Calculated properties

- TlGd(001) [P4/mmm], terminated by half a layer of Gd over Tl: r2SCAN outward shift δz of outer Gd atoms with respect to mid-slab -0.47 Å
- orthorhombic SiSe2(110) [Ibam], terminated by Se over Se and 2 Si: r2SCAN+rVV10 outward shift δz of outer Se atoms with respect to mid-slab 0.03 Å
- Au3BaGe(001) [P4/nmm], terminated by half a layer of Ba over Au: r2SCAN outward shift δz of outer Ba atoms with respect to mid-slab -0.49 Å
- cubic MnSrO3(110), terminated by half a layer of O over SrMnO: r2SCAN+U outward shift δz of outer O atoms with respect to mid-slab -0.24 Å